With scalar-relativistic r2SCAN, we obtain for the Cl + Kr system (two neutral atoms in free space) (lowest-lying state found, rV(r)/(Z_1Z_2) in atomic units) (remark: not checked against measurements) a screening function (0.5 Å apart) of 0.0682, a screening function (0.6 Å apart) of 0.0461, a screening function (0.7 Å apart) of 0.0333, a screening function (0.8 Å apart) of 0.0250, a screening function (0.9 Å apart) of 0.0189 and a screening function (1 Å apart) of 0.0142.
Calculations on an isolated pair of neutral N and Ar atoms (lowest electronic state found, the interaction energy over the bare nuclei's repulsion) with scalar-relativistic r2SCAN (remark: not checked against measurements) yield a screening function (1.4 Å apart) of 0.00392, a screening function (1.5 Å apart) of 0.00332, a screening function (1.6 Å apart) of 0.00299, a screening function (1.8 Å apart) of 0.00283, a screening function (2 Å apart) of 0.00168 and a screening function (2.2 Å apart) of 0.000937.
With scalar-relativistic r2SCAN, we obtain for the Mo + Cd system (two neutral atoms in free space) (lowest-lying state found, rV(r)/(Z_1Z_2) in atomic units) (remark: not checked against measurements) a screening function (0.35 Å apart) of 0.0974, a screening function (0.4 Å apart) of 0.0765, a screening function (0.45 Å apart) of 0.0612, a screening function (0.5 Å apart) of 0.0501, a screening function (0.6 Å apart) of 0.0345 and a screening function (0.7 Å apart) of 0.0237.
With scalar-relativistic r2SCAN, we obtain for the La + Ir system (two neutral atoms in free space) (lowest-lying state found, rV(r)/(Z_1Z_2) in atomic units) (remark: not checked against measurements; r2SCAN's free La atom has a configuration that isn't the lowest in ωB97M-V; lacks spin-orbit coupling, which matters here) a screening function (1.8 Å apart) of -6.7e-05 and a screening function (2 Å apart) of -0.000201.
With scalar-relativistic r2SCAN, we obtain for the In + Sn system (two neutral atoms in free space) (lowest-lying state found, rV(r)/(Z_1Z_2) in atomic units) (remark: not checked against measurements) a screening function (0.8 Å apart) of 0.0156, a screening function (0.9 Å apart) of 0.0112, a screening function (1 Å apart) of 0.00802, a screening function (1.1 Å apart) of 0.00567, a screening function (1.2 Å apart) of 0.00397 and a screening function (1.3 Å apart) of 0.00276.
Calculations on an isolated system of two neutral tellurium atoms (lowest-lying state found, rV(r)/(Z_1Z_2) in atomic units) with scalar-relativistic r2SCAN (remark: not checked against measurements) yield a screening function (2.4 Å apart) of -0.000178.
Calculations on the Nb + Ba system (two neutral atoms in free space) (lowest-lying state found, rV(r)/(Z_1Z_2) in atomic units) with scalar-relativistic r2SCAN (remark: not checked against measurements) yield a screening function (0.8 Å apart) of 0.0156, a screening function (0.9 Å apart) of 0.0112, a screening function (1 Å apart) of 0.00820, a screening function (1.1 Å apart) of 0.00601, a screening function (1.2 Å apart) of 0.00438 and a screening function (1.3 Å apart) of 0.00318.
Calculations on an isolated pair of neutral P and Mn atoms (lowest electronic state found, the interaction energy over the bare nuclei's repulsion) with scalar-relativistic r2SCAN (remark: not checked against measurements) yield a screening function (0.2 Å apart) of 0.268, a screening function (0.25 Å apart) of 0.214, a screening function (0.3 Å apart) of 0.169, a screening function (0.35 Å apart) of 0.133, a screening function (0.4 Å apart) of 0.107 and a screening function (0.45 Å apart) of 0.0871.